The (010) surface plane of BaYCuSe3 (Cmcm) (outermost layer half a plane of Ba, subsurface half a plane of Ba and 2 Se) was studied in r2SCAN+rVV10, where its directionally averaged tensile surface stress equals -0.1 N/m.
The (103) surface plane of Cu2MgSiS4 (I-42m) (outermost layer S, subsurface Si, from the bulk band edges) was studied in r2SCAN, where its VBM depth below vacuum equals 5.48 eV.
Be on B's site in dolomite-type BaTi(BO3)2 (R-3) was studied in r2SCAN with HSE06 band edges (remark: further charges may be stable; The perfect crystal gains by a distortion that a defect or a carrier set off in another calculation, so it is probably unstable at 0 K, and these numbers are for the undistorted form), where its free-to-bound emission linewidth at room temperature (electron capture in charge state 0) equals 0.77 eV.
Mg2C (Fm-3m) was studied in r2SCAN, where its formation energy from the elements equals 0.16 eV/atom.
Within r2SCAN, the (110) surface of delta-Ti3Hg (Pm-3m) (ending in half a plane of TiHg over 2 Ti) is found to have an on-site magnetic moment μ of the outermost Ti atoms of 0.87 Bohr magnetons.
Within r2SCAN with HSE06 band edges, the Ag self-interstitial in chalcopyrite AgAlSe2 (growth conditions giving the lowest defect formation energy) is found to have a formation energy in the +1 charge state with the Fermi level at the valence band maximum of -0.02 eV, a formation energy in the 0 charge state with the Fermi level at the valence band maximum of 2.25 eV and a formation energy in the -1 charge state with the Fermi level at the valence band maximum of 4.77 eV.
Within r2SCAN with HSE06 band edges, a vacancy on the Ba sublattice in BaMgO2 (P4/nmm) (growth conditions giving the lowest defect formation energy) (remark: further charges may be stable) is found to have a formation energy in the -1 charge state with the Fermi level at the valence band maximum of 3.86 eV and a formation energy in the -2 charge state with the Fermi level at the valence band maximum of 4.99 eV.
Within HSE06, AuSbO4 (Cmmm) is found to have a calculated Eg (monolayer) of 2.69 eV.
The (010) surface plane of ZnAlON (Pmc21) (outermost layer O, subsurface Al, from the bulk band edges) was studied in HSE06, where its CBM depth below vacuum equals 2.89 eV.
Within r2SCAN, a self-trapped hole in TiSi2O6 (C2/c) is found to have an EST of 0.72 eV, an Et − Ev of 2.20 eV, an energy cost of the lattice distortion of 1.48 eV and a migration barrier of 0.22 eV.
Within PBE0, a C–Be defect pair (C(N)–Be(Al)) in wurtzite AlN is found to have a metastable (+3/+2) charge transition level above the VBM of 1.43 eV.
A Sr-on-Au antisite defect in SrAu2S2 (I41/amd) (growth conditions giving the lowest defect formation energy) was studied in r2SCAN+rVV10 with HSE06 band edges, where its ΔHf (EF = E_VBM + Eg/2) equals 1.54 eV.
Within r2SCAN, CaLaPt (F-43m) is found to have a formation energy from the elements of -0.81 eV/atom.
Within r2SCAN, the (101) surface plane of LiSr2NH2 (Pnma) (outermost layer SrH, subsurface H) is found to have a specific surface energy of 0.48 J m-2.
An O–Be defect pair (O(C)–Be(C)) in C (Fd-3m) was studied in HSE06, where its (+1/0) charge transition level above the VBM equals 0.40 eV, its (+1/0) charge transition level below the CBM equals 4.90 eV, its (0/-1) charge transition level above the VBM equals 2.26 eV, its (0/-1) charge transition level below the CBM equals 3.05 eV, its (-1/-2) charge transition level above the VBM equals 4.55 eV and its (-1/-2) charge transition level below the CBM equals 0.75 eV.
Within r2SCAN, the (410) surface of Pt2Ge3 (Pnma) (ending in Ge over Pt) is found to have a directionally averaged tensile surface stress of 0.8 N/m.
A vacancy on the Te sublattice in Ba2TeSe2 (I4/mmm) (growth conditions giving the lowest defect formation energy) was studied in r2SCAN+rVV10 with HSE06 band edges, where its formation energy in the +2 charge state with the Fermi level at the valence band maximum equals 0.96 eV, its formation energy in the +1 charge state with the Fermi level at the valence band maximum equals 1.31 eV and its formation energy in the 0 charge state with the Fermi level at the valence band maximum equals 0.84 eV.
A vacancy on the As sublattice in chalcopyrite CdSiAs2 (I-42d) (growth conditions giving the lowest defect formation energy) was studied in r2SCAN with HSE06 band edges, where its ΔHf (EF = E_VBM + Eg/2) equals 1.94 eV.
The (101) surface plane of zircon-type HoVO4 (outermost layer Ho, subsurface 2 O, from the bulk band edges) was studied in HSE06 (remark: 4f levels left out), where its CBM depth below vacuum equals 2.33 eV.
Within r2SCAN, the (001) surface plane of La2Rh2Ga (Cmce) (outermost layer half a plane of La, subsurface 2 Rh) is found to have a WF of 2.70 eV.
Within r2SCAN, the (0001) surface plane of rhombohedral B4C (R-3m) (outermost layer 3 B, subsurface C) is found to have a directionally averaged tensile surface stress of -0.9 N/m.
Within r2SCAN+U+rVV10, the (100) surface of RbCrI3 (C2/c) (ending in I over Rb) is found to have a directionally averaged tensile surface stress of 0.2 N/m.
Ba at the Rb position in CsRb2CdH5 (I4/mcm) (chemical potentials set by the host's decomposition products) was studied in r2SCAN with HSE06 band edges (remark: further charges may be stable), where its formation energy in the +1 charge state with the Fermi level at the valence band maximum equals -1.60 eV and its formation energy in the -1 charge state with the Fermi level at the valence band maximum equals 5.02 eV.
Within r2SCAN+U, the (110) surface plane of FeTa2O6 (P42/mnm) (outermost layer 2 O, subsurface O) is found to have an on-site magnetic moment μ of the outermost Fe atoms of 3.36 Bohr magnetons.